First-principles data

Q: What does r²SCAN+rVV10 give for GaMe3 adsorbed on GaN(0001), with H on three in four of the top Ga atoms (coverage 0.95 per nm², reacted: split into GaC2H6 (on H) and CH3 (on Ga), 1 Ga-C bond opened) (remark: not checked against measurements; the slab has an unscreened polarization field; other products may be lower)?
A: The E_ads for reactive adsorption from the gas phase (negative if exothermic) is -2.03 eV.

Task: estimate the ωB97M-V//r²SCAN+rVV10 result for adsorbed W(CO)6 on clean AlN(10-10) (coverage 1.08 per nm², reacted: split into WC6O5 (on Al and N) and O (on Al), 1 C-O bond opened) (remark: not checked against measurements; other products may be lower).
Answer: E_ads for reactive adsorption from the gas phase (negative if exothermic) -6.24 eV

Task: estimate the HSE06-D3//r²SCAN+rVV10 result for aniline adsorbed on α-cristobalite SiO2(101) with 4.9 OCH3 per nm² (coverage 0.61 per nm², reacted: split into C7H9N (with CH3 from the surface, unbound) and H (on O), 1 N-H bond opened) (remark: not checked against measurements; other products may be lower).
Answer: E_ads for reactive adsorption from the gas phase (negative if exothermic) -1.06 eV

Q: What does RPBE-D3//r²SCAN+rVV10 give for GaMe3 adsorbed on GaAs(100)-(2×2), ending in As-S pairs (coverage 0.78 per nm², reacted: split into GaC2H6 (on As and S) and CH3 (on As), 1 Ga-C bond opened) (remark: not checked against measurements; other products may be lower)?
A: The E_ads for reactive adsorption from the gas phase (negative if exothermic) is -1.81 eV.

Task: estimate the RPBE-D3//r²SCAN+rVV10 result for WF6 on the hydroxylated (001) facet of monoclinic-phase ZrO2 bearing 7.5 bridging OH nm⁻² (coverage 0.93 per nm², reacted: split into WOF5 (with O from the surface, on Zr) and F (on Zr), 1 W-F bond opened) (remark: not checked against measurements; other products may be lower).
Answer: E_ads for reactive adsorption from the gas phase (negative if exothermic) -1.69 eV

Q: What does RPBE-D3//r²SCAN+rVV10 give for SiH2I2 on Cl-terminated Si0.5Ge0.5(100)-(2×1), with one Cl per dimer atom (coverage 0.82 per nm², reacted: split into SiH2ClI (with Cl from the surface, unbound) and I (on Ge), 1 I-Si bond opened) (remark: not checked against measurements; one random arrangement of the alloy; other products may be lower)?
A: The E_ads for reactive adsorption from the gas phase (negative if exothermic) is -0.66 eV.

Task: estimate the ωB97M-V//r²SCAN+rVV10 result for ClF3 bound to hydroxylated bixbyite-phase In2O3(111), areal density of bridging OH 3.4/nm² (coverage 0.56 per nm², reacted: split into OFCl (with O from the surface, unbound) and 2 × F (on In), 2 Cl-F bonds opened) (remark: not checked against measurements; other products may be lower).
Answer: E_ads for reactive adsorption from the gas phase (negative if exothermic) -3.06 eV

Task: estimate the RPBE-D3//r²SCAN+rVV10 result for SiH2Cl2 adsorbed on fluorinated wurtzite ZnO(0001), with 5.6 bridging F per nm² (coverage 0.92 per nm², reacted: split into SiH2FCl (with F from the surface, unbound) and Cl (on Zn), 1 Si-Cl bond opened) (remark: not checked against measurements; the slab has an unscreened polarization field; other products may be lower).
Answer: E_ads for reactive adsorption from the gas phase (negative if exothermic) -1.56 eV